{"formula": "Ta4N5", "sg": "I4/m", "case": "Ge on Ta's site, rich limits set by the pure elements or spontaneous vacancies, ignoring other compounds", "xc": "RPBE on r2SCAN geometries", "remark": "not checked against measurements", "defect formation energy of dissolved Ge, Ta-rich chemical potentials, bulk Ge reference [eV]": 4.44, "defect formation energy of dissolved Ge, N-rich chemical potentials, bulk Ge reference [eV]": 2.67}
{"formula": "hexagonal niobium diboride", "sg": "P6/mmm, No. 191", "case": "Ti substituting for Nb (Ti_Nb)", "xc": "optB86b-vdW on r2SCAN geometries", "remark": "not checked against measurements", "dissolution energy of Ti with elemental bulk Ti and Nb as reference states [eV]": -1.20}
{"formula": "tetragonal N3 Nb4", "sg": "I4/mmm, No. 139", "case": "Cr interstitial (Cr_i)", "xc": "r2SCAN", "remark": "not checked against measurements", "solution energy of Cr relative to bulk Cr [eV]": 5.37}
{"formula": "ZrB2", "sg": "P6/mmm", "case": "Nb on Zr's site, rich limits set by the pure elements or spontaneous vacancies, ignoring other compounds", "xc": "RPBE on r2SCAN geometries", "remark": "not checked against measurements; may not be converged with the cell's size", "defect formation energy of dissolved Nb, Zr-rich chemical potentials, bulk Nb reference [eV]": 0.81, "defect formation energy of dissolved Nb, B-rich chemical potentials, bulk Nb reference [eV]": -2.18}
{"formula": "hexagonal tantalum mononitride", "sg": "P-6m2, No. 187", "case": "Li substituting for Ta (Li_Ta), rich limits set by the pure elements or spontaneous vacancies, ignoring other compounds", "xc": "RPBE on r2SCAN geometries", "remark": "not checked against measurements; a structure wasn't relaxed in its final electronic state", "defect formation energy of dissolved Li, Ta-rich chemical potentials, bulk Li reference [eV]": 1.92, "defect formation energy of dissolved Li, N-rich chemical potentials, bulk Li reference [eV]": 0.03}
{"formula": "an extra Be atom in amorphous W39Si23N38", "case": "relaxed from the largest voids, mean over sites", "xc": "RPBE on r2SCAN geometries", "remark": "not checked against measurements; a learned potential made the glass; the glass settled further at some sites", "solution energy referenced to bulk Be [eV]": -0.61}
{"formula": "hexagonal dipalladium silicide", "sg": "P-62m, No. 189", "case": "Nb substituting for Si (Nb_Si), the lowest of the inequivalent sites, rich limits set by the pure elements or spontaneous vacancies, ignoring other compounds", "xc": "PBEsol on r2SCAN geometries", "remark": "not checked against measurements", "defect formation energy of dissolved Nb, Pd-rich chemical potentials, bulk Nb reference [eV]": -0.01, "defect formation energy of dissolved Nb, Si-rich chemical potentials, bulk Nb reference [eV]": 2.29}
{"formula": "interstitial Ge in organosilicate glass (SiCOH) with CH2 making up a quarter of the inter-silicon bridges", "case": "charge +1, Fermi level at mid-gap, mean over cells' lowest sites", "xc": "r2SCAN+rVV10 on r2SCAN geometries", "remark": "not checked against measurements; the glass is a bond-switching model", "solution energy referenced to bulk Ge [eV]": 3.24, "E_sol (ref. free Ge atom) [eV]": -0.82}
{"formula": "interstitial Au atom in amorphous hydrogenated silicon carbonitride, a-SiCN:H, containing 39 at.% H", "case": "charge +1, Fermi level at mid-gap, mean over cells' lowest sites", "xc": "HSE06 on r2SCAN geometries", "remark": "not checked against measurements; the glass is a bond-switching model", "E_sol (ref. free Au atom) [eV]": -0.77}
{"formula": "orthorhombic molybdenum hemicarbide", "sg": "Pbcn, No. 60", "case": "B interstitial (B_i), most stable site, B next to 6 Mo and 2 C, B taken from B2H6 with release of H2", "xc": "r2SCAN+rVV10 on rescaled r2SCAN geometries", "remark": "not checked against measurements", "heat of solution without zero-point correction [eV]": 0.73, "impurity solution energy after r2SCAN zero-point correction [eV]": 0.41}
{"formula": "tetragonal moly disilicide", "sg": "I4/mmm, No. 139", "case": "Co interstitial (Co_i)", "xc": "RPBE on r2SCAN geometries", "remark": "not checked against measurements; may not be converged with the cell's size", "solution energy of Co relative to bulk Co [eV]": 2.09}
{"formula": "amorphous Ta39Al14N47 with one added Au atom", "case": "relaxed from the largest voids, mean over sites", "xc": "RPBE on r2SCAN geometries", "remark": "not checked against measurements; a learned potential made the glass", "solution energy referenced to bulk Au [eV]": 1.90}
{"formula": "an extra Mn atom in organosilicate glass (SiCOH) with one methyl group to each Si", "case": "charge +1, Fermi level at mid-gap, mean over cells' lowest sites", "xc": "DD-PBE0 on r2SCAN geometries", "remark": "not checked against measurements; the glass is a bond-switching model", "E_sol (ref. free Mn atom) [eV]": -0.91}
{"formula": "cubic titanium mononitride", "sg": "Fm-3m, No. 225", "case": "Sn substituting for N (Sn_N), rich limits set by the pure elements or spontaneous vacancies, ignoring other compounds", "xc": "RPBE on r2SCAN geometries", "remark": "not checked against measurements", "defect formation energy of dissolved Sn, Ti-rich chemical potentials, bulk Sn reference [eV]": 8.42, "defect formation energy of dissolved Sn, N-rich chemical potentials, bulk Sn reference [eV]": 10.19}
{"formula": "TiSi2", "sg": "Cmcm", "case": "Mo on Ti's site", "xc": "optB86b-vdW on r2SCAN geometries", "remark": "not checked against measurements", "dissolution energy of Mo with elemental bulk Mo and Ti as reference states [eV]": 1.31}
{"formula": "orthorhombic molybdenum mononitride", "sg": "Pnma, No. 62", "case": "Ar trapped at a vacancy of N, Ar next to 6 Mo and 8 N, including the vacancy's formation, Ar taken from Ar gas, removed N referred to the pure element", "xc": "PBEsol on rescaled r2SCAN geometries", "remark": "not checked against measurements; the defect's cell may have distorted, which slightly raises its energy", "heat of solution without zero-point correction [eV]": 10.90, "impurity solution energy after r2SCAN zero-point correction [eV]": 10.96}
{"formula": "cubic zirconium mononitride", "sg": "Fm-3m, No. 225", "case": "Cd interstitial (Cd_i)", "xc": "r2SCAN", "remark": "not checked against measurements; it pushes an atom of N off its site", "solution energy of Cd relative to bulk Cd [eV]": 11.60}
{"formula": "amorphous La2Si2O7", "case": "one H2 molecule, at one cell's lowest site, centred 2.59 Å from the nearest atom of the undisturbed glass, closest contact H to O 2.36 Å", "xc": "r2SCAN+rVV10", "remark": "not checked against measurements; a learned potential made the glass", "solution energy E_sol (gas-phase reference, negative = bound) [eV]": -0.09, "ΔZPE of dissolution [eV]": 0.12}
{"formula": "tetragonal niobium trialuminide", "sg": "I4/mmm, No. 139", "case": "S trapped at a vacancy of Al, the lowest of the inequivalent Al sites, S next to 4 Nb and 8 Al, including the vacancy's formation, S taken from H2S with release of H2, removed Al referred to the pure element", "xc": "r2SCAN+rVV10 on rescaled r2SCAN geometries", "remark": "not checked against measurements", "heat of solution without zero-point correction [eV]": 1.85, "impurity solution energy after r2SCAN zero-point correction [eV]": 1.76}
{"formula": "a-MgSiO3", "case": "one N2 molecule, at one cell's lowest site, centred 2.36 Å from the nearest atom of the undisturbed glass, closest contact N to Mg 2.30 Å", "xc": "r2SCAN+rVV10", "remark": "not checked against measurements; a learned potential made the glass", "solution energy E_sol (gas-phase reference, negative = bound) [eV]": 0.40, "ΔZPE of dissolution [eV]": 0.06}
{"formula": "interstitial Ti atom in amorphous hydrogenated silicon carbonitride, a-SiCN:H, containing 21 at.% H", "case": "charge +1, Fermi level at mid-gap, mean over cells' lowest sites", "xc": "PBEsol on r2SCAN geometries", "remark": "not checked against measurements; the glass is a bond-switching model; the guest binds to a flaw of the glass in some cells", "solution energy referenced to bulk Ti [eV]": -1.30, "E_sol (ref. free Ti atom) [eV]": -7.12}
{"formula": "TiAl3", "sg": "I4/mmm", "case": "V on Al's site, the lowest of the inequivalent sites", "xc": "optB86b-vdW on r2SCAN geometries", "remark": "not checked against measurements", "dissolution energy of V with elemental bulk V and Al as reference states [eV]": 0.84}
{"formula": "amorphous Ru46W28N26 with one added Au atom", "case": "relaxed from the largest voids, mean over sites", "xc": "r2SCAN", "remark": "not checked against measurements; a learned potential made the glass; the glass settled further at some sites", "solution energy referenced to bulk Au [eV]": 1.12}
{"formula": "amorphous Al3O3N with one added Ni atom", "case": "charge +1, Fermi level at mid-gap, mean over cells' lowest sites", "xc": "HSE06 on r2SCAN geometries", "remark": "not checked against measurements; a learned potential made the glass; the glass settled further in some cells", "E_sol (ref. free Ni atom) [eV]": -2.46}
{"formula": "cubic Ru1 Ti1", "sg": "Pm-3m, No. 221", "case": "Zn substituting for Ti (Zn_Ti)", "xc": "r2SCAN", "remark": "not checked against measurements; may not be converged with the cell's size", "dissolution energy of Zn with elemental bulk Zn and Ti as reference states [eV]": 0.97}
{"formula": "a-TiSi2O6", "case": "one CO molecule, at one cell's lowest site, centred 2.92 Å from the nearest atom of the undisturbed glass, closest contact C to Ti 2.50 Å", "xc": "r2SCAN+rVV10", "remark": "not checked against measurements; a learned potential made the glass; bonds of the glass change", "solution energy E_sol (gas-phase reference, negative = bound) [eV]": -0.41, "ΔZPE of dissolution [eV]": 0.05}
{"formula": "orthorhombic dinickel silicide", "sg": "Pnma, No. 62", "case": "Re substituting for Si (Re_Si)", "xc": "optB86b-vdW on r2SCAN geometries", "remark": "not checked against measurements", "dissolution energy of Re with elemental bulk Re and Si as reference states [eV]": 3.24}
{"formula": "cubic Al1 Os1", "sg": "Pm-3m, No. 221", "case": "Pd substituting for Al (Pd_Al)", "xc": "RPBE on r2SCAN geometries", "remark": "not checked against measurements", "dissolution energy of Pd with elemental bulk Pd and Al as reference states [eV]": 2.04}
{"formula": "tetragonal C1 N1 Ti2", "sg": "I41/amd, No. 141", "case": "Mn interstitial (Mn_i), an ordered alloy", "xc": "PBEsol on r2SCAN geometries", "remark": "not checked against measurements", "solution energy of Mn relative to bulk Mn [eV]": 6.30}
{"formula": "extra Au atom in fluorosilicate glass (SiOF) with 7% F", "case": "charge 0, mean over cells' lowest sites", "xc": "PBEsol on r2SCAN geometries", "remark": "not checked against measurements; the glass is a bond-switching model", "solution energy referenced to bulk Au [eV]": 3.51, "E_sol (ref. free Au atom) [eV]": -0.22}
{"formula": "cubic trimolybdenum silicide", "sg": "Pm-3n, No. 223", "case": "N trapped at a vacancy of Mo, N next to 1 Si and 3 Mo, including the vacancy's formation, N taken from N2 gas, removed Mo referred to the pure element", "xc": "PBEsol on rescaled r2SCAN geometries", "remark": "not checked against measurements", "heat of solution without zero-point correction [eV]": 2.69, "impurity solution energy after r2SCAN zero-point correction [eV]": 2.70}
{"formula": "added germanium atom in amorphous SiOₓ at x = 1.5", "case": "charge +1, Fermi level at mid-gap, mean over cells' lowest sites", "xc": "r2SCAN", "remark": "not checked against measurements; the glass is a bond-switching model; charge or spin leaves the guest in some cells", "solution energy referenced to bulk Ge [eV]": 3.22, "E_sol (ref. free Ge atom) [eV]": -0.65}